Au2Cu8Ge [C2/m, no. 12]
functional: r²SCAN
closest atom–atom distance: 2.518 Å

FeGa4Al [I4/mcm, no. 140]
functional: r²SCAN
atomic volume: 15.7 Å^3/atom